formula	space group	case	functional	remark	result
Nb2Ti3C5	R-3m, rhombohedral	neutral C vacancy (site 1 of 3), periodic cell with 40 atoms	HSE	-	DOS within ~0.4 eV of EF 0.235 states/eV per atom
ZrCrNi4	F-43m, cubic	-	HSEsol	not the ground state	DOS within ~0.4 eV of EF 0.435 states/eV per atom; spin polarisation near the Fermi level -9.82 %; largest local magnetic moment (spin contribution) 3.844 Bohr magnetons
PtAg3	R-3m, rhombohedral	-	r²SCAN	-	volume 17 Å^3/atom
TaNbSi	Fmmm, orthorhombic	Mo atom occupying a Ta lattice site, 1/12 substitution	rMS-RPBEl	-	DOS within ~0.4 eV of EF 0.648 states/eV per atom
CdHgSTe	I212121, orthorhombic	neutral S vacancy, 32 atoms per supercell, pure elements as reference	HSE	doubtful: it includes the strain energy of another functional's geometry	formation energy 1.7 eV
BaBi4O6Cl2	I4/mmm, tetragonal	neutral O vacancy (next to 2 Bi), periodic cell with 26 atoms	rVV10	-	DOS within ~0.4 eV of EF 0.108 states/eV per atom
Fe5CoPt4	Pmmm, orthorhombic	(110) facet, 8.6 Å thick film	vdW-DF2	-	DOS within ~0.2 eV of EF 1.030 states/eV per atom; spin polarisation near the Fermi level -49.10 %; largest local magnetic moment (spin contribution) 2.917 Bohr magnetons
CeGaO3	Pnma	(100) surface, 8.2 Å film	GGA-PBEsol	-	γ_surf 1.1 J/m2